Calculated properties

crystal; symmetry; case; functional; remark; result
amorphous mixed oxide of indium, gallium and zinc in the atomic proportions 3:2:1; -; "Ga atom (neighbours O at 1.87, 1.89, 1.92, 1.94 and 2.02 Å; nearest metal Ga at 3.05 Å; 2.59 Å from the defect) at interstitial H (charge +1; as a hydroxyl; nearest metals Ga at 2.4 Å, Ga at 2.6 Å, Ga at 2.6 Å, In at 2.6 Å and In at 2.9 Å)"; r2SCAN ΔSCF; "not checked against measurements; a learned potential made the glass; without the cell's charged background, about 0.2 eV higher per unit of positive charge"; ΔEB(Ga 2p) with respect to the pristine-film Ga average 0.33 eV
the intermediate in the aqueous oxidation of the Ge-Si bond of Ge(SiH3)2(OH)-SiH3 (a cluster model of SiGe) by H2O2 with NH3; -; "3 further explicit waters, etchant at 1 mol/L, its parts already together, multistep oxidation; at this point: with the bond whole"; ωB97M-V/SMD//B3LYP-D4; -; "Ge-Si Wiberg bond order (bond to the leaving group) 0.90; IAO net charge q(Ge) of the central atom 0.26 e; IAO charge on the leaving Si 0.57 e"
amorphous mixed oxide of indium, gallium and zinc in the atomic proportions 1:4:1; -; O atom (neighbours Ga at 1.79 Å (which has 4 O), Ga at 1.84 Å (5 O), Ga at 2.08 Å (6 O)), pristine structure from quench run 1, 1 eV line broadening, absolute energy scale set by the measured peak of ZnO; r2SCAN with half a core hole; "not checked against measurements; a learned potential made the glass"; "O K-edge XAS peak cross-section (1st of 3 peaks) 1.01 Mb; O K-edge XAS peak cross-section (peak 2 of 3) 1.19 Mb; O K-edge absorption cross section at the 3rd of 3 peaks 0.68 Mb"
amorphous In-Ga-Zn oxide (In:Ga:Zn = 4:1:1); -; random atom, defect-free; HSE06 ΔSCF on r2SCAN geometries; "not checked against measurements; a learned potential made the glass"; "average Zn 2p chemical shift from the mean zinc binding energy in the defect-free film (14 sites) -0.08 eV; ΔBE(Zn 2p) relative to the Zn mean in the defect-free film (min of 14 sites) -0.37 eV; highest Zn 2p core-level shift among 14 sites, relative to the mean Zn 2p binding energy of the defect-free film 0.31 eV; Zn 2p XPS BE shift variability between sites (1 SD, n = 14) 0.23 eV; mean Zn 2p core-level binding-energy shift over the 8 sites bonded to 4 O (relative to the Zn mean in the defect-free film) 0.01 eV; mean Zn 2p core-level binding-energy shift over the 6 sites bonded to 5 O (relative to the Zn mean in the defect-free film) -0.19 eV"
monoclinic Ga2O3; -; pair made of Ga-site Fe and Ga-site Hf, charge +1, spin 5/2, on the Ga site with 6 O at a mean 2.00 Å and the Ga site with 6 O at a mean 2.00 Å, about C1 symmetry, nucleus: Hf with 6 O at 2.01 to 2.15 Å, part of the defect, 3.13 Å from the atom with the most spin; DD-PBE0 on HSE06 geometries; -; ∫(ρ↑ − ρ↓) dV over the atom's Voronoi cell 0.001 electrons
In1 P1; #216; Te_P substitutional defect at a 30° Shockley partial with In core, Burgers vector 1/6⟨112⟩, line along ⟨110⟩, glide plane (111), core structure: glide set, with its core atoms paired along the line, one defect per 16.7 Å of line; HSE06 on r2SCAN geometries; "the same calculation in r2SCAN missed its lab check in Si; includes the potential of a charged line, which depends on the cell"; Eb to the dislocation (q = +1, Eb > 0 attractive) 0.38 eV
a-SiO2 (4.1 OH/nm²); -; band of the Si-O stretch of O bonded to Hf and Si (one mode per cell) at the reacting site before the step O-H* + (O)2Hf(NEtMe)2* → (O)3Hf(NEtMe)* + HNEtMe (earlier: Hf(NEtMe)4 binds at O-H and loses NEtMe as HNEtMe, then the grafted group loses NEtMe as HNEtMe to another O-H), 1.5 nm² surface cell; rev-vdW-DF2; "not checked against measurements; one small patch, and a learned potential made the glass"; IR band intensity per simulation cell (electric field along the surface normal) 1.1 km/mol
clean GaAs (110); -; "reaction PH3(g) → PH2* + H* (dissociative adsorption; PH2 goes to the In atom and H to the As atom) at two bonded surface atoms (bare In and bare As), 1.35 nm² supercell"; transition-state theory on ωB97M-V//r2SCAN+rVV10; "r2SCAN+rVV10 missed its lab check on barriers; the adsorbed state is at another site"; "log k (base 10, s⁻¹) referenced to the adsorbed state, T = 400 °C -0.2; log k (base 10, s⁻¹) referenced to the adsorbed state, T = 550 °C 2.1; log k (base 10, s⁻¹) referenced to the adsorbed state, T = 700 °C 3.8"
Ga1 In1 O4 Zn1; #10; pair made of Ga-site Si and an In vacancy defect, cation-ordered, 6-fold O-coordinated In site at a mean 2.19 Å, total moment 1 μB (charge +1) and 2 μB (charge 0), metastable at charges +1 and 0; HSE06; "the same atoms are lower as another defect; may be a broken-symmetry spin state; one charge is never the lowest (negative U); depends on the cell's size; from an extrapolated curve; such values missed their lab check"; "structural relaxation energy of the q = +1 state from the atomic positions of the q = 0 state 0.55 eV; Huang-Rhys parameter for charge state +1, from the relaxed geometry of charge state 0 16"
amorphous InZnO_x (In/Zn = 1/5); -; "O atom (bonded to 4 Zn; 3.65 Å from the defect) at an O vacancy (charge +2; the missing O was bonded to 3 In and 1 Zn; nearest metals In at 2.3 Å, In at 2.4 Å, In at 2.7 Å, Zn at 2.8 Å and Zn at 3.2 Å)"; r2SCAN; "such values missed their lab check; a learned potential made the glass; the sign means little, as η is near 1"; "¹⁷O quadrupolar coupling constant C_Q -2.20 MHz; EFG asymmetry parameter η 0.94"
Cd1 Te1; -; pair made of Te-site Cl and Cd-site In, charge 0, C3v symmetry, atom: the defect's Cl, with 3 Cd and 1 In as neighbours; r2SCAN; -; "Einstein frequency along the stiffest axis (all other atoms fixed) 135 cm^-1; Einstein wavenumber along the intermediate principal axis (all other atoms fixed) 134 cm^-1; Einstein wavenumber along the softest principal axis (all other atoms fixed) 119 cm^-1"
SiH2I_ad → SiH2_ad + I_ad on the (010) facet of ScSi terminated by both Sc and Si (axis lengths c < a < b); -; -; rev-vdW-DF2; "not checked against measurements; a bond is so stretched that an adsorbate may be little more than its pieces"; surface reaction energy ΔE, each adsorbate in its own cell -0.73 eV
bare Al(111); -; ordered monolayer of the alkyne C10H18 (R-C≡CH → RCC* + ½ H2, R = octyl), 4.84 molecules per nm², 1 per cell; optB88-vdW on rev-vdW-DF2 geometries; "not checked against measurements; noisy by about 0.05 eV"; work function of the surface without the monolayer 4.26 eV
Ni(111) with an adatom; -; reaction Ni(CH3COO)2* → Ni(CH3COO)2(g) at the added Ni atom (originally bonded to 3 Ni), 1.30 nm² cell; rev-vdW-DF2//r2SCAN+rVV10; "not checked against measurements; a structure isn't fully relaxed; another spin state is close in energy"; desorption energy of the volatile etch product 2.25 eV
Si1 Ti1; #62; pair made of the C interstitial and a Ti vacancy defect, in a hole beside the vacant site; RPBE + defect scattering theory; "not checked against measurements; only the initial slope, as a whole at.% may add far less"; isotropic average of the dilute-limit defect resistivity per at.% 101 μΩ cm per at.%
cubic Y2O3; -; Y-site Sb, Y site surrounded by 6 O atoms averaging 2.28 Å away, m_tot(q = -1) = 1 μB, m_tot(q = -2) = 0 μB; r2SCAN; "one charge is never the lowest (negative U); this method missed its lab check"; "(−/2−) double acceptor level above the valence band 3.51 eV; (−/2−) double acceptor level below the conduction band 1.16 eV"
alpha-Al2O3; R-3c; Re on Al's site, net spin 0 μB at charge +4 and 1 μB at charge +3; HSE06; an unsure charge correction; "(4+/3+) transition level above the valence band 0.53 eV; (4+/3+) transition level below the conduction band 7.59 eV"
entrance-channel complex of the gas-phase ScCl3 + SiF4 → ScCl2F + SiClF3 exchange reaction; -; spin singlet; ωB97M-V//ωB97X-D3(BJ); not checked against measurements; ΔH(298 K) relative to separated reactants -51.0 kJ mol⁻¹
anatase TiO2; #141; Ti-site Co, charge -1, spin 2, about Cs symmetry, nucleus: O with 2 Ti at 1.86 to 1.94 Å and 1 Co at 1.99 Å, 1.99 Å from the atom with the most spin, mean of 2 alike; PBEsol on HSE06 geometries; -; "Fermi contact hyperfine coupling a_iso of ¹⁷O -16.9 MHz; anisotropic part b of the ¹⁷O hyperfine interaction (A∥ = a_iso + 2b) -2.82 MHz; ¹⁷O quadrupole coupling constant -1.83 MHz; ∫(ρ↑ − ρ↓) dV over the atom's Voronoi cell 0.102 electrons"
first intermediate in the aqueous cleavage of the Hf-O bond of Hf(OH)3-OY(OH)2(H2O) (a cluster model of doped or mixed HfO2) by HF with H3O⁺; -; "3 further explicit waters, etchant at 1 mol/L, its parts already together, a path on which the metal first binds the new group; at this point: with the bond whole and a new group other than water on the metal"; ωB97M-V/SMD//B3LYP-D4; -; Hf-O Wiberg bond order (bond to the leaving group) 0.42
shorted metal-ferroelectric-metal structure of Pca2_1 Hf0.5Zr0.5O2(001) with O-terminated IrO2(100) as top and bottom electrodes; -; 10 cation planes thick, ordered alloy, rutile IrO2 strained to fit the film, abrupt single-domain model, polarization counted from cubic fluorite; PBEsol with a finer k-mesh on r2SCAN+rVV10 geometries; "the same calculation in HSE06 missed its lab check; the film became distorted at an interface"; "φBn at the interface where P points from the electrode into the film 3.14 eV; n-type SBH (polarization into the interface) 1.27 eV; hole SBH at the interface on the tail side of the polarization vector 0.87 eV; depth of the valence-band maximum below the electrode Fermi level (P toward the interface) 2.75 eV"
Al3 Ti1; #139; Ti-site Sb, element-rich limits at μi = μi(pure element) or where a vacancy formation energy reaches zero, other compounds neglected; PBEsol on r2SCAN geometries; not checked against measurements; "solution energy of Sb under Ti-rich conditions, relative to bulk Sb 3.32 eV; solution energy of Sb under Al-rich conditions, relative to bulk Sb 1.70 eV"
amorphous Ga-Zn oxide (Ga:Zn = 1:5); -; "Zn atom (bonded to 4 O; 3.48 Å from the defect) at an O vacancy (charge +2; the missing O was bonded to 1 Ga and 2 Zn; nearest metals Zn at 1.8 Å, Zn at 1.8 Å, Ga at 2.9 Å, Zn at 3.1 Å and Zn at 3.5 Å)"; HSE06 on r2SCAN geometries; "such values missed their lab check; a learned potential made the glass"; electric quadrupole interaction constant C_Q(⁶⁷Zn) 20.4 MHz
cleavage of the Si–Si bond in the Si cluster model SiF3-SiH(SiH3)2 by aqueous HF2⁻; -; 1 M etchant, 3 more waters treated explicitly, associative channel; ωB97M-V/SMD//B3LYP-D4; this method missed its lab check; "gas-phase electronic energy term in the Gibbs free energy barrier ΔG‡ at 25 °C 101.2 kJ mol⁻¹; ΔΔG‡_solv (continuum model, 25 °C) -65.6 kJ mol⁻¹; vibrational zero-point term in the activation Gibbs energy at T = 25 °C 1.2 kJ mol⁻¹; thermal correction to ΔH‡ at 25 °C (ZPE not included) -5.0 kJ mol⁻¹; entropy term (-TΔS) of the free energy barrier at 25 °C 12.7 kJ mol⁻¹"